At the r2SCAN ΔSCF on r2SCAN+rVV10 geometries level, a C atom (in CH3; bonded to 3 H, and to Ge of the surface) of reacted GaMe3 (split into C2H6Ga (on Ge) and CH3 (on Ge)) on Ge(100)-(2×1):H with H–Ge–Ge–H dimers (coverage = 0.78/nm2) (remark: its lab check passed, but had no case like this; other products may be lower) shows a core-level C 1s binding energy (from the vacuum level of the adsorbate-free surface, calibrated to one measured line) of 289.02 eV.
At the HISS level, Os on Ga's site in zinc-blende GaAs (space group F-43m) (net spin 1 μB at charge 0 and 2 μB at charge -1) (remark: the spin is unsure) shows a mass-weighted displacement ΔQ between the charge states (0/-1) of 2.63 amu^½ Å and a largest displacement of an atom between the charge states (0/-1) of 0.10 Å.
According to hybrid DFT (HSE06), the point defect Rh$_{\mathrm{Ga}}$ in zinc-blende gallium(III) phosphide (μ$_{tot}$(q = +1) = 1 μB, μ$_{tot}$(q = 0) = 0 μB) (remark: the spin is unsure; a lower electronic state was found; other motions may carry the capture; the carrier changes its orbital on the way; such barriers missed their lab check, and real ones can be far lower) has a Marcus capture barrier (electron capture at charge +1) of 2.06 eV.
At the ωB97X-D3(BJ) level, the gas-phase ligand exchange Cu(dmap)2 + SiH3N(CH3)2 → Cu(N(CH3)2)(dmap) + SiH3OCH(CH2N(CH3)2)(CH3) (dmap: 1-dimethylamino-2-propoxide) shows a reaction entropy at 298 K and 1 bar of 36.3 J/(mol K) and a zero-point contribution to the reaction enthalpy of -2.3 kJ/mol.
At the RPBE level, Ta at the Σ13 (510)[001] symmetric tilt grain boundary in fcc Cu (one solute atom per 0.98 nm²) (remark: only its sign in r2SCAN was checked against measurements) shows a Rice-Wang change in the work of separation per solute atom (negative if embrittling) (solute at its most stable site on either fracture surface) of 0.46 eV.
At the r2SCAN on HSE06 geometries level, Hg on In's site in bixbyite In2O3 (space group Ia-3) (charge 0, spin 1/2, on the In site with 6 O at a mean 2.19 Å, about C2 symmetry, nucleus: O with 1 Hg at 2.13 Å and 3 In at 2.19 to 2.23 Å, with the most spin, mean of 2 alike) (remark: in a test radical the isotropic part was over 25% off the all-electron value) shows an isotropic ¹⁷O hyperfine coupling a of -51.5 MHz and an axial ¹⁷O hyperfine coupling b (A∥ = a + 2b) of -32.8 MHz.
According to r2SCAN+rVV10//rev-vdW-DF2, the reaction Ni(tmeda)Cl2* → Ni(tmeda)Cl* + Cl* on Ni/Si-terminated NiSi(111) precovered with 5.2 Cl per nm² (1.54 nm² cell, tmeda: tetramethylethylenediamine) (remark: the same calculation in rev-vdW-DF2 missed its lab check on clean surfaces' barriers; the layer rearranges into a higher form than its reference, and a lower one may exist; the search may have missed a lower arrangement of the layer; may be bound too weakly, as this method favours another spin; the top lies below the separated reactants or products) has an activation barrier from the adsorbed reactant of -0.14 eV.
According to r2SCAN+rVV10, a 5-atom Zn cluster on TiN(111) terminated by a complete F layer at the positions of the next N layer (lowest-lying isomer found, unreacted with the support) (remark: this method missed its lab check; a larger cell may hold a lower, longer shape; an idealized termination) has a binding energy per atom against isolated adatoms (positive if bound) of 0.34 eV, an energy to detach one atom as an isolated adatom of 0.34 eV, an energy per atom relative to the bulk metal of 1.23 eV, a binding energy per atom against free atoms (positive if bound) of 0.45 eV and an energy to split into adsorbed clusters of 3 and 2 atoms of 1.06 eV.
At the G0W0@ωB97X-D3(BJ)//ωB97X-D3(BJ) level, gaseous PhNHMe (name: N-methylaniline) shows a binding energy of occupied level 7 (counted from the highest, with levels of like energy grouped) of 13.7 eV, a binding energy of occupied level 8 (counted from the highest, with levels of like energy grouped) of 14.2 eV, a binding energy of occupied level 9 (counted from the highest, with levels of like energy grouped) of 14.2 eV, a binding energy of occupied level 10 (counted from the highest, with levels of like energy grouped) of 15.0 eV, a binding energy of occupied level 11 (counted from the highest, with levels of like energy grouped) of 15.2 eV and a binding energy of occupied level 12 (counted from the highest, with levels of like energy grouped) of 15.8 eV.
According to DFT (r2SCAN), an In atom (bonded to 6 O; 3.78 Å from the defect) at interstitial H (charge -1; as a hydroxyl; nearest metals In at 2.4 Å, Zn at 2.5 Å, Zn at 2.5 Å, In at 2.6 Å and Zn at 3.4 Å) in amorphous indium zinc oxide with an atomic In:Zn ratio of 1:2 (remark: not checked against measurements; a learned potential made the glass; it may ionize in a larger cell; metals trap two of the electrons, and in HSE06 such forms are almost never as stable as charge +1; without the cell's charged background, about 0.2 eV higher per unit of positive charge; with the core hole its sign may differ) has an initial-state In 1s binding-energy shift (relative to its element's mean in the defect-free film) of 0.12 eV and an initial-state In 1s binding-energy shift (relative to the same atom without the defect) of 0.32 eV.
At the LAK on r2SCAN geometries level, a Zn atom (with a share of the trapped electrons; neighbours O at 1.97, 2.09 and 2.10 Å; nearest metal Zn at 2.43 Å; 1.48 Å from the defect) at an O vacancy with one H 2.6 Å away (charge -1; as H on metal; the missing O was bonded to 4 Zn; the metals nearest to the vacant site are Zn at 1.5 Å, Zn at 1.6 Å, Zn at 1.8 Å, Zn at 2.1 Å and Zn at 3.5 Å) in amorphous gallium zinc oxide with an atomic Ga:Zn ratio of 1:2 (remark: such values missed their lab check; a learned potential made the glass; metals trap two of the electrons, and in HSE06 such forms are almost never as stable as charge +1; the sign means little, as η is near 1) shows a quadrupole coupling C_Q of ⁶⁷Zn of -17.8 MHz and a field-gradient asymmetry η of 0.95.
At the ωB97M-V/C-PCM//B3LYP-D4 level, hydrolysis of the Si–N bond in the SiCN cluster model SiF$_{3}$-N(CH$_{3}$)$_{2}$ by H2O in aqueous solution (extra explicit H2O: 3, medium: pure water, mechanism: associative) (remark: this method missed its lab check; in ωB97M-V/SMD it lies below a neighboring minimum, so is no barrier from that side) shows a Gibbs energy of the third transition state relative to the separated reactants (2 H transfers, 25 °C) of 33.1 kJ/mol.